Crystal  Space group  Theory  Remark  Result
Al<sub>2</sub>BGaN<sub>4</sub>  #160  TASK  -  hole mass (harmonic mean over directions) 0.642 m_e
CdMg<sub>3</sub>O<sub>2</sub>S<sub>2</sub>  #5  SevenNet-l3i5+D3(BJ) (machine-learned potential)  -  volume 17.1 Å³ per atom
AuCu<sub>4</sub>In  #216  HSE06  -  formation energy -0.05 eV per atom
Al<sub>3</sub>IrNi<sub>2</sub>Y<sub>3</sub>  #189  PET-OMat-S (machine-learned potential)  -  volume 18.7 Å³ per atom
AlScSi  #139  PET-OMat-S (machine-learned potential)  -  formation energy -0.56 eV per atom
MgZnSi2Sb2P2  C2  PBEsol  -  longitudinal speed of sound in a polycrystal 5.098 km/s; transverse speed of sound in a polycrystal 2.778 km/s; elastic Debye temperature 321.5 K
NZr  #189  r2SCAN-L  -  density of states within about 0.2 eV of the Fermi level 0.692 states/eV per atom
CaNNbO<sub>2</sub>  #99  TASK  doubtful  electron effective mass 0.69 electron masses